Q: What does RPBE give for diffusion of Mo through the fcc Rh lattice (remark: the same calculation in r2SCAN missed its lab check)?
A: The migration barrier of the Mo_Rh–V_Rh complex is 2.06 eV.